DFT results

Taᵢ in baddeleyite-type HfO₂ (defect charge 0, electron spin 1/2, point symmetry ~C1) was studied in DD-PBE0 on HSE06 geometries, where its total hafnium spin population equals 0.37 electrons, its total oxygen spin population equals 0.27 electrons and its total tantalum spin population equals 0.37 electrons.

V_Zr in ordered Hf₀.₅Zr₀.₅O₂ (No. 7) (spin-1/2 center of approximate C1 symmetry in the -3 charge state, polar o-phase, Hf and Zr ordered on alternate (001) planes) was studied in DD-PBE0 on HSE06 geometries (remark: this charge is never the stable one), where its total hafnium spin population equals 0.00 electrons, its total oxygen spin population equals 1.02 electrons and its total zirconium spin population equals -0.02 electrons.